DFT results

Formula & Case & Theory & Remark & Result \\
\hline
HCOOH(a) → HCOO(a) + H(a) on Ru(10$\bar{1}$5) precovered with 0.6 p-cymene/nm² & 1.69 nm² cell, cymene: p-cymene & RPBE//rev-vdW-DF2 & the search may have missed a lower arrangement of the layer & activation energy of the reverse reaction from the separately adsorbed products 1.95 eV \\
the reaction Si2H6* → SiH3SiH2* + H* on Si-terminated NiSi2(111) precovered with 9.5 Cl per nm² & 1.15 nm² cell & RPBE//rev-vdW-DF2 & the surface itself rearranges; the layer rearranges into a higher form than its reference, and a lower one may exist & activation energy of the reverse reaction from the separately adsorbed products 0.94 eV; saddle-point energy with respect to the gaseous reactant 2.73 eV \\
HCHO* dissociation into HCO* + H* on the Mo(110) surface at an acac coverage of 2.3 nm⁻² & 1.75 nm² cell, acac: acetylacetonate & rev-vdW-DF2 & this method missed its lab check on clean surfaces' barriers; the layer rearranges into a higher form than its reference, and a lower one may exist; the layer has a lower arrangement that the search missed & activation energy of the reverse reaction from the separately adsorbed products 0.74 eV \\
the reaction N2H4* + F* → NH2NH* + HF* on Ir(211) precovered with 12.8 F per nm² & 1.09 nm² cell & r²SCAN+rVV10//rev-vdW-DF2 & the same calculation in rev-vdW-DF2 missed its lab check on clean surfaces' barriers; the layer rearranges into a higher form than its reference, and a lower one may exist; an adsorbed state may be short-lived & activation energy of the reverse reaction from the separately adsorbed products 0.61 eV \\